First-principles data

* CuCo in P-6m2, (11-20) facet, 4.9 Å film: PBEsol WF 4.55 eV
* Sn2Si2S4TeSe3, freestanding sheet: vdW-DF-C09 (remark: doubtful) WF 5.19 eV
* SnVS4 in C2/m, freestanding sheet, 1 layer: r²SCAN+rVV10 (remark: doubtful: the cells may differ in a second way, such as a distortion that only some of them made, so their differences needn't come from the stated change) WF 6.40 eV
* rock-salt MnO in Fm-3m, (001) surface, 6.7 Å film: PBE (remark: not the ground state) WF 3.13 eV
* CuNiCo in I4mm, (110) facet, 3.5 Å film: r2SCAN WF 4.75 eV
* ScTaRu2 in Fm-3m, (110) surface, 8.9 Å film: LDA WF 4.12 eV
* PtAs2 in C2/m, (001) facet, 11.0 Å film: PBEsol WF 4.67 eV
* HfTiN in Pmn21, (100) surface, 7.8 Å film: PBE WF 3.27 eV
* WHfN2 in P-6m2, (11-20) facet, 8.8 Å film: PBE WF 4.21 eV
* VMnO4, (100)-cut slab, about 10 Å thick ({110} on the underlying tetragonal axes): PBE WF 6.45 eV
* CrB-type NiHf, (001) facet, 8.0 Å film: PBEsol WF 4.11 eV
* LaO in Fm-3m, (110) facet, 5.4 Å film: PBEsol WF 2.62 eV